O diffusion along the (21-31) twin boundary in hcp Ru | r²SCAN (remark: this method missed its lab check) | E(substitutional O) − E(most stable O state there) 0.59 eV | ΔE(O_i) relative to the most stable O state there 0.00 eV
lattice diffusion of O in Mo | r²SCAN (remark: this method missed its lab check) | E(substitutional O) − E(most stable O state there) 0.33 eV